Computed values

- LuNi4P2 (space group P42/mnm), (001) surface, 3.5 Å film: DFT (PBE) (remark: doubtful) near-Fermi-level density of states (DOS, window half-width ≈ 0.2 eV) 0.769 states/eV per atom
- rhombohedral zirconium monochloride (ZrCl) (space group R-3m), 2D sheet, 1 layer thick: DFT-LDA (remark: doubtful) near-Fermi-level density of states (DOS, window half-width ≈ 0.2 eV) 0.250 states/eV per atom
- titanium aluminide (TiAl), thin film exposing the (110) face, approximately 8 Å thick, {100} in cubic notation: DFT (PBEsol) near-Fermi-level density of states (DOS, window half-width ≈ 0.2 eV) 1.116 states/eV per atom
- gray antimony (Sb), (0001) surface plane, 14.7 Å thick film: PBEsol+SOC (remark: doubtful) near-Fermi-level density of states (DOS, window half-width ≈ 0.2 eV) 0.128 states/eV per atom
- rhombohedral Hf4N3(11-20) surface (space group R3m), 8.0 Å thick film: DFT (PBE) near-Fermi-level density of states (DOS, window half-width ≈ 0.2 eV) 0.511 states/eV per atom
- fcc nickel(1 1 1) surface, 10.0 Å thick film: AM05 near-Fermi-level density of states (DOS, window half-width ≈ 0.2 eV) 1.756 states/eV per atom, near-EF spin polarization -80.20 %, maximum spin magnetic moment on a single atom 0.649 Bohr magnetons
- FeCo, thin film exposing the (11-20) face, ≈9 Å thick, Fe → Ti substitution at the outermost Fe sites: DFT (PBE) (remark: doubtful: the cells may differ in a second way, such as a distortion that only some of them made, so their differences needn't come from the stated change) near-Fermi-level density of states (DOS, window half-width ≈ 0.2 eV) 1.149 states/eV per atom, near-EF spin polarization -60.29 %, maximum spin magnetic moment on a single atom 2.689 Bohr magnetons
- Al2Ti, thin film exposing the (010) face, ca. 12 Å thick: DFT-LDA near-Fermi-level density of states (DOS, window half-width ≈ 0.2 eV) 0.474 states/eV per atom
- fcc ruthenium(1 1 1) surface, 10.9 Å thick film: WC+SOC near-Fermi-level density of states (DOS, window half-width ≈ 0.2 eV) 1.236 states/eV per atom
- rhombohedral ordered GaTe0.5Se0.5 (space group R-3m): DFT (PBEsol) near-Fermi-level density of states (DOS, window half-width ≈ 0.2 eV) 0.399 states/eV per atom, average electron speed at the Fermi level 9.646 10⁵ m/s
- monoclinic TiGeSi(0 0 1) surface (space group C2/c), 8.7 Å thick film: DFT-LDA near-Fermi-level density of states (DOS, window half-width ≈ 0.2 eV) 0.767 states/eV per atom
- Au, (111) film, about 13 Å thick: DFT (PBEsol) near-Fermi-level density of states (DOS, window half-width ≈ 0.2 eV) 0.268 states/eV per atom